Compound	Space group	Functional	Result
TaV2NbO10	Amm2	DFT-PBE	crystallographic density Dx 3.993 g/cm3; ⟨dNN⟩ 1.775 Å; cell length a 7.000 Å; unit-cell edge length b 6.971 Å; c lattice constant 9.132 Å; mean nearest-neighbour (NN) distance of tantalum for a coordination number of 5 1.943 Å
Sn2Si3GeC4	P3m1	DFT-PBE	crystallographic density Dx 4.941 g/cm3; ⟨dNN⟩ 2.042 Å; cell length a 3.198 Å; c lattice constant 16.79 Å; mean nearest-neighbour (NN) distance of carbon for a coordination number of 4 2.001 Å; mean nearest-neighbour (NN) distance of germanium for a coordination number of 4 3.026 Å